Simulation summary

Within r²SCAN molecular dynamics, one impact of a neutral 25 eV F atom on TiN(100) surface without adsorbates (at normal incidence onto a 0 K slab, trajectory passing 1.08 Å from N at the top and 1.12 Å from Ti 0.2 Å lower, depths measured from the host's highest atom, positive downward, negative above) (remark: one trajectory, not a mean) is found to have an instantaneous depth of the bombarding particle 29.6 fs into the trajectory of 0.07 Å, an instantaneous depth of the bombarding particle 47.2 fs into the trajectory of 0.15 Å, an instantaneous depth of the bombarding particle 118.1 fs into the trajectory of -2.09 Å, an instantaneous depth of the bombarding particle 197.5 fs into the trajectory of -3.44 Å, an instantaneous depth of the bombarding particle 291.1 fs into the trajectory of -2.11 Å and an instantaneous depth of the bombarding particle 399.5 fs into the trajectory of -2.02 Å.
The reaction SiHCl(g) + H* → SiH2Cl* (insertion in a surface bond) at a surface Si atom on H/3C-SiC(001)-2×1 (slab model with a 1.52 nm² lateral cell) was studied in r²SCAN+rVV10, where its ΔZPE‡ (transition state minus adsorbed state) equals -0.02 eV, its ZPE correction to the transition state energy, referenced to the separated reactants equals 0.03 eV, its ΔZPE_ads before reaction equals 0.06 eV and its ΔZPE of reaction (separated reactants → product) equals 0.10 eV.
Within HSE06 hybrid DFT, cation-codoped polar orthorhombic Hf$_{0.5}$Zr$_{0.5}$O$_2$ containing Ba (6.25% of cation sites) and W (6.25% of cation sites) (zero stress, one Hf$_{14}$Zr$_{14}$Ba$_2$W$_2$O$_{64}$ special quasirandom structure (SQS)) (remark: not checked against measurements; uncertain, as one strain is very soft) is found to have a K$_{VRH}$ of 130 GPa and a G$_{VRH}$ of 72 GPa.
A pair made of P-site C and a P vacancy (CP–VP) in zinc-blende InP [F$\bar{4}$3m, #216] (charge +1, spin 1/2, about Cs symmetry, nucleus: In with 3 P at 2.52 Å, 4.43 Å from the atom with the most spin, mean of 2 alike) was studied in HSE06 hybrid DFT (remark: this charge is never the stable one; the isotropic part lacks core polarization), where its A(¹¹⁵In) principal value (smallest in magnitude) equals 51.3 MHz, its intermediate-magnitude principal value of the ¹¹⁵In hyperfine tensor equals 52.0 MHz and its ¹¹⁵In hyperfine A-tensor eigenvalue with the largest absolute value equals 163 MHz.
an N vacancy with added O near the interface of Al2SiO5 on GaN(0001) (1.5 Å into the GaN from interface 1, the Ga face, (0001), of GaN against Al2SiO5) was studied in TASK (remark: one site in one model; one charge is only metastable; the same calculation in HSE06 missed its lab check), where its +1/0 trap level above the GaN valence band edge equals 3.39 eV, its +1/-1 trap level above the GaN valence band edge equals 3.27 eV and its 0/-1 trap level above the GaN valence band edge equals 3.14 eV.
The reaction H2O → OH* + H* (dissociative adsorption) on bare RuO2(110) (1.18 nm² cell) was studied in r²SCAN+rVV10 (remark: not checked against measurements; r2SCAN+rVV10's magnetism here may be an artefact), where its E$_{ads}$ before reaction (negative = bound) equals -1.42 eV and its reaction energy relative to the separated reactants equals -1.55 eV.
Within r²SCAN+rVV10, a shorted capacitor of polar (Pca21) Hf0.5Zr0.5O2 (111) between Rh(111) electrodes (6 cation planes thick, ordered alloy, fcc Rh strained to fit the film, abrupt single-domain model, polarization counted from cubic fluorite, with 1/2 O added and 1/2 H added for each outermost cation at its top interface, polarized away from the top interface, at the interface that the polarization points toward) (remark: not checked against measurements) is found to have an areal density of contacts between oxygen in the film and rhodium in the electrode of 6.6 per nm², a shortest contact distance between film O and electrode Rh atoms of 2.02 Å, an average length of interfacial contacts between O atoms of the film and Rh atoms of the electrode of 2.07 Å, an areal density of contacts between zirconium in the film and rhodium in the electrode of 17.7 per nm², a shortest contact distance between film Zr and electrode Rh atoms of 2.87 Å and an average length of interfacial contacts between Zr atoms of the film and Rh atoms of the electrode of 3.37 Å.
Within HSE06 hybrid DFT, a pair made of O-site S and O-site S (SO–SO) in wurtzite ZnO [P6$_3$mc, #186] (charge +1, spin 1/2, about Cs symmetry, nucleus: O with 4 Zn at 1.93 to 1.99 Å, 3.36 Å from the atom with the most spin, mean of 4 alike) (remark: this charge is never the stable one) is found to have a ¹⁷O principal hyperfine coupling constant (smallest in magnitude) of 0.98 MHz, a ¹⁷O principal hyperfine coupling constant (middle by magnitude) of 1.11 MHz, a ¹⁷O A-tensor eigenvalue of largest magnitude of -5.16 MHz and a core spin-polarisation contribution to A$_{iso}$(¹⁷O) of 1.61 MHz.
Within HSE06 on r²SCAN geometries, an O atom (bonded to 1 In and 2 Ga; 2.09 Å from the defect) at an O vacancy holding two H (charge +2; as one H on metal and a hydroxyl; the missing O was bonded to 2 In and 1 Ga; nearest metals Ga at 1.9 Å, In at 2.7 Å, Ga at 3.0 Å, Ga at 3.2 Å and In at 3.4 Å) in a-InGaO (In:Ga = 1:2) (remark: such values missed their lab check; a learned potential made the glass) is found to have a ¹⁷O quadrupole coupling constant (C_Q) of 5.46 MHz.
Within HSE06 on r²SCAN+rVV10 geometries, polar orthorhombic (Pca21) ZrO2 with Se on 6.25% of the anion sites (stress-free, Zr32O60Se4 cell) (remark: not checked against measurements) is found to have a calculated band gap (counting any defect levels) of 3.25 eV.
interstitial-type O defect near the boundary of non-crystalline Al$_2$O$_3$ on non-crystalline SiO$_2$ (in SiO$_2$ (amorphous), d = 0.7 Å from interface 2, bonded neighbours 1 Al + 1 Si and 1 Al + 1 Si in charge states +1 and -2, respectively) was studied in HISS (remark: one site in one model; the defect moves or rebonds away from this site; its depth differs with its charge; the same calculation in HSE06 missed its lab check), where its thermodynamic transition level ε(0/-1) relative to the valence band maximum of amorphous Al$_2$O$_3$ equals 2.57 eV and its thermodynamic transition level ε(-1/-2) relative to the valence band maximum of amorphous Al$_2$O$_3$ equals 2.67 eV.
Within r²SCAN on HSE06 geometries, a pair made of Zr-site Al and Hf-site W (AlZr–WHf) in HfZrO$_4$ [Pc, #7] (polar orthorhombic phase, Hf and Zr in alternate (001) planes, charge -1, spin 1, about C1 symmetry, nucleus: O with 1 W at 2.05 Å, 1 Al at 2.08 Å, 1 Zr at 2.11 Å and 1 Hf at 2.24 Å, 2.05 Å from the atom with the most spin) is found to have a ¹⁷O C$_Q$ of -2.48 MHz and a net unpaired spin inside the atomic Voronoi polyhedron of 0.060 electrons.
A Cl atom (bonded to Si of the surface) of reacted ZrCl4 (split into Cl3Zr (on Si) and Cl (on Si)) on clean Si(111)-(2×2) adatom–rest-atom surface (surface coverage 0.65 nm⁻²) was studied in PBEsol ΔSCF on r²SCAN+rVV10 geometries (remark: its lab check passed, but had no case like this; the real surface's full reconstruction is left out; other products may be lower), where its Cl 2p3/2 core-level binding energy (CLBE, from the surface's pre-adsorption vacuum level, aligned to one measured peak) equals 203.87 eV.
Hf$_{0.25}$Zr$_{0.75}$O$_2$ in the tetragonal P42/nmc structure with Ca replacing 6.25% of the cations, charge-balanced by vacancies on 3.12% of the O sites (zero stress, one Zr$_{23}$Hf$_7$Ca$_2$O$_{62}$ special quasirandom structure (SQS)) was studied in r²SCAN+rVV10 (remark: the tetragonal cell is distorted, and is tetragonal only on average), where its Z*(Ca), mean equals 2.54 e, its Z*(Zr), mean equals 5.36 e, its Z*(Hf), mean equals 5.19 e and its Z*(O), mean equals -2.66 e.
the N-on-Si substitutional center near the interface of SiO$_2$ with the polar basal planes of 4H-SiC (site bound to 4 C in 4H-SiC, 0.6 Å from interface 2, where its (000$\bar{1}$) carbon face meets SiO$_2$) was studied in HSE06 hybrid DFT (remark: one site in one model; its depth differs with its charge; this method missed its lab check), where its a$_{iso}$ (14N, atom with the most spin, q = +2) equals 32.9 MHz.
Within ωB97M-V//ωB97X-D3(BJ), the gas-phase dissociation Pt(MeCp)HMe2⁺ (rearranged) → Pt(MeCp)HMe + CH3⁺ (remark: not checked against measurements) is found to have a D(0 K) of 4.99 eV.
Within r²SCAN ΔSCF on r²SCAN+rVV10 geometries, a surface Al atom (bonded to 7 Al, and to Cl and Ta of the adsorbate; 0.3 Å above the adsorbate-free surface's top heavy atom) beside the adsorbed product of the step TaCl5 → TaCl4* + Cl* on bare Al(111) (coverage 0.91 per nm²) (remark: its lab check passed, but had no case like this; the product may have lower forms) is found to have an Al 2p3/2 BE (vs. E$_F$, one-point calibration to experiment) of 73.18 eV, an Al 2p3/2 chemical shift referenced to the substrate's own Al 2p3/2 line of 0.53 eV, an initial-state contribution to the Al 2p3/2 core-level shift relative to the substrate peak of 0.49 eV and a core-hole screening contribution to the Al 2p3/2 BE shift relative to the substrate signal of 0.04 eV.
Within LAK on r²SCAN geometries, an In atom (bonded to 5 O; to 6 O without the defect; 2.40 Å from the defect) at an O vacancy holding one H (charge -1; as H on metal; the missing O was bonded to 1 In, 1 Ga and 2 Zn; nearest metals Ga at 1.8 Å, Zn at 2.1 Å, In at 2.4 Å, Zn at 2.7 Å and Ga at 3.2 Å) in a-InGaZnO (In:Ga:Zn = 3:2:1) (remark: such values missed their lab check, which had only other elements; a learned potential made the glass; it may ionize in a larger cell; metals trap two of the electrons, and in HSE06 such forms are almost never as stable as charge +1) is found to have a C_Q (e²qQ/h) of ¹¹⁵In of -203 MHz.
A Zn atom (bonded to 4 O at 1.86 to 2.09 Å) in a-InGaZnO (In:Ga:Zn = 1:1:2) (pristine, quenched model 7) was studied in LAK on r²SCAN geometries (remark: such values missed their lab check; a learned potential made the glass), where its C_Q (e²qQ/h) of ⁶⁷Zn equals -29.5 MHz.
Within r²SCAN+rVV10, a surface Co atom (bonded to 9 Co, and to Cl and Hf of the adsorbate; 0.1 Å above the adsorbate-free surface's top heavy atom; one of 2 alike) beside intact adsorbed HfCp2Cl2 on uncovered (0001) face of cobalt (surface coverage 1.19 nm⁻²) is found to have a min. Co-Co bond distance of 2.42 Å, a maximum bond distance r$_{max}$(Co–Co) of 2.54 Å, a bond length between surface Co and adsorbate Cl of 2.42 Å and a bond length between surface Co and adsorbate Hf of 3.04 Å.
An O atom (bonded to 3 Ga; 2.59 Å from the defect) at an O vacancy (charge 0; the missing O was bonded to 3 Ga; nearest metals Ga at 1.4 Å, Ga at 1.5 Å, Ga at 2.8 Å, Ga at 3.4 Å and Ga at 3.6 Å) in amorphous Ga-Zn oxide (Ga:Zn = 2:1) was studied in r2SCAN meta-GGA (remark: not checked against measurements; a learned potential made the glass; includes a lasting rearrangement of the glass; with the core hole its sign may differ), where its initial-state O 1s core-level binding energy shift relative to the O average in the defect-free film equals 0.30 eV and its ΔE$_B$(O 1s, initial state) with respect to the same site in the defect-free cell equals -0.34 eV.
Within HISS, a pair made of O-site F and Hf-site Lu (FO–LuHf) in baddeleyite-type HfO$_2$ (O site with Hf coordination number 3 and average bond distance 2.08 Å, supercell moment 0 μB for charge 0, 1 μB for charge -1) (remark: depends on the cell's size; the host also self-traps holes; such values missed their lab check) is found to have an emission linewidth at 0 K for hole capture by the -1 charge state of 0.57 eV.
Within r²SCAN+rVV10, an F atom (in CF; bonded to C) of reacted CF2 (split into CHFO (with OH from the slab, with no bond to the surface) and F (on Mg)) on hydroxylated MgO(111), with 13.1 bridging OH per nm² (coverage 1.09 per nm²) (remark: other products may be lower) is found to have a r(F-C) of 1.34 Å and a vertical position with respect to the top non-H surface atom prior to adsorption of 4.0 Å.
Within r²SCAN+rVV10, a freestanding (111)-oriented ZrO$_2$ thin film 6 cation layers thick, cut from the ferroelectric orthorhombic Pca2_1 phase (polar axis: c, cell: 1×2 (92 Å²), adsorbates per cell: 2 OH⁻ on the positive face and 2 H⁺ on the negative, doping per cell: 1 Si_Zr, dopant position: outermost cation layer of the positive face) (remark: not checked against measurements; includes a lasting rearrangement of the host) is found to have a mean doping-induced bond-vector change in cation layer 1 from the positive polar face of 0.54 Å, a mean doping-induced bond-vector change in cation layer 2 from the positive polar face of 0.22 Å, a mean doping-induced bond-vector change in cation layer 3 from the positive polar face of 0.07 Å, a mean doping-induced bond-vector change in cation layer 4 from the positive polar face of 0.03 Å, a mean doping-induced bond-vector change in cation layer 5 from the positive polar face of 0.01 Å and a mean doping-induced bond-vector change in cation layer 6 from the positive polar face of 0.00 Å.
A pair made of O-site N and Al-site Y (NO–YAl) in sapphire (Al$_2$O$_3$) (q = +1, point group C1) was studied in PBEsol at r²SCAN's lattice, where its bond length r(N–O) in the defect centre equals 1.552 Å.
An O atom (bonded to 3 Ga; 3.41 Å from the defect) at an O vacancy (charge +2; the missing O was bonded to 4 Ga; nearest metals Ga at 2.1 Å, Ga at 2.1 Å, Ga at 2.3 Å, Ga at 2.4 Å and Ga at 3.1 Å) in glassy Ga$_2$O$_3$ was studied in r2SCAN meta-GGA (remark: such values missed their lab check; a learned potential made the glass), where its ¹⁷O quadrupole coupling constant (C_Q) equals 5.70 MHz and its η (EFG) equals 0.59.
the post-reaction complex of the gas-phase protolysis Rh(CH$_2$CHCH$_2$)$_3$ + PH$_3$ → Rh(CH$_2$CHCH$_2$)$_2$(PH$_2$) + CH$_3$CHCH$_2$ (calculated as a singlet) was studied in ωB97M-V//ωB97X-D3(BJ) (remark: not checked against measurements), where its ΔH_298 with respect to the isolated reactants equals -44.8 kJ mol⁻¹.
Within rev-vdW-DF2, CH$_3$N(CH$_3$)CH$_2$CHN(CH$_3$)CH$_3$(ads) → CH$_3$N(CH$_3$)CH$_2$CH(ads) + N(CH$_3$)$_2$(ads) on mixed-terminated (Co/Si) CoSi$_2$(110) (remark: not checked against measurements) is found to have a reaction energy with each species adsorbed separately of -0.88 eV.
Si-site Os (OsSi) in Ti$_5$Si$_3$ [P6$_3$/mcm, #193] was studied in RPBE on r²SCAN geometries (remark: not checked against measurements), where its Os impurity formation energy, referenced to bulk Os and bulk Si equals 1.72 eV.
the H interstitial at the SiO$_2$/Si$_{0.75}$Ge$_{0.25}$(110) interface (Si$_{0.75}$Ge$_{0.25}$ strained to Si) (4.3 Å from interface 1 in a-SiO$_2$, bonded to 1 Si for q = +1 and to 1 Si for q = -1) was studied in HISS (remark: one site in one model; one charge is only metastable; its rebonding leaves an atom further out short of a bond; the same calculation in HSE06 missed its lab check), where its +1/0 trap level above the Si$_{0.75}$Ge$_{0.25}$ valence band edge equals 1.63 eV and its 0/-1 trap level above the Si$_{0.75}$Ge$_{0.25}$ valence band edge equals -0.43 eV.
the oxygen interstitial (O_i) in the vicinity of the interface between HfO$_2$/SiO$_2$ and Si$_{0.75}$Ge$_{0.25}$(001) coherently strained to silicon (0.9 Å into the amorphous SiO2 from interface 1, the upper (001) face of Si0.75Ge0.25 against SiO2, bonded to 2 Si at charge 0, bonded to 2 Si at charge -2, Fermi level at the VBM of Si0.75Ge0.25, against O2 molecules) was studied in r2SCAN meta-GGA (remark: one site in one model; its rebonding leaves an atom further out short of a bond; the defect moves or rebonds away from this site; not converged with the cell's size; not checked against measurements), where its E$_f$ (q = 0) equals -1.74 eV and its E$_f$ (q = -1) equals -1.31 eV.
Within r2SCAN meta-GGA, a pair made of As-site O and Al-site Si (OAs–SiAl) in zinc-blende AlAs (charge 0, C3v symmetry, local vibrational mode: the 3rd highest of 8, 2-fold degenerate, in a phonon gap) (remark: less sure, as it changed much with one k-point) is found to have a proportion of the vibrational mode's kinetic energy localised on the silicon of the defect of 0.38, a KE(As)/KE(mode) for As at 2.45 Å from defect Si (maximum over 3 such atoms) of 0.04, a fraction of the mode's kinetic energy on an As atom 2.45 Å from the defect's Si (2nd largest fraction among 3 such atoms) of 0.04, a mode kinetic energy fraction on As at 2.45 Å from the defect Si atom (3rd highest value among 3 such neighbors) of 0.04, a squared amplitude of the normalised mass-weighted eigenvector on a nearby Al atom (highest value among 3 such atoms) of 0.04 and a fraction of the mode's kinetic energy on a nearby Al atom (2nd largest contribution among 3 such atoms) of 0.03.